C_Hf at the 180° domain wall on (010) in polar orthorhombic Hf0.5Zr0.5O2 (space group Pca2_1), Pbca-like wall with tetragonal mode reversed and polar layers in registry, layered cation order along c, q = 0, defect at (0, 0, 0) in the nonpolar parent cell, one defect per 53 Å² of wall | PBEsol on r²SCAN+rVV10 geometries (remark: not checked against measurements; the two domains differ here, though by symmetry they shouldn't) | defect binding energy at the domain wall, where positive values favor binding -0.004 eV | magnitude of the defect energy difference between the two domains 0.426 eV
V_O at the 180° domain wall parallel to (010) in the polar orthorhombic Pca2₁ phase of HfO2, wall without tetragonal-mode reversal or polar-layer shift, one q = +2 defect per 106 Å² of wall, located at (0.25, 0.75, 0.25) in the non-polar parent cell, 3-fold O site | PBEsol on r²SCAN+rVV10 geometries (remark: not checked against measurements; a lower form on the path isn't counted; uncorrected for its images' field, which can attract the wall) | defect binding energy at the domain wall, where positive values favor binding 0.330 eV
Y_Hf at the 180° domain wall on (100) in polar orthorhombic HfO2 (space group Pca2_1), unflipped tetragonal distortion, zero polar-layer shift across the wall, q = -1, defect at x = 0.5, y = 0, z = 0.5 of the nonpolar parent cell, areal density 1/(51 Å²) on the wall | HSE06 on r²SCAN+rVV10 geometries (remark: not checked against measurements; the fixed cell favours places midway through a step; uncorrected for its images' field, which can attract the wall) | defect binding energy at the domain wall, where positive values favor binding 0.039 eV
N_O at the 180° domain wall on (010) in polar orthorhombic Hf0.5Zr0.5O2 (space group Pca2_1), tetragonal displacement pattern kept, polar layers unshifted, cations ordered on alternate (001) planes, -1 charge state, defect at (x, y, z) = (0.25, 0.25, 0.25) of the nonpolar parent cell, 4-fold O site, areal defect density 1/(53 Å²) on the wall | r²SCAN+rVV10 (remark: not checked against measurements; uncorrected for its images' field, which can attract the wall) | defect binding energy at the domain wall, where positive values favor binding 0.004 eV | magnitude of the defect energy difference between the two domains 0.004 eV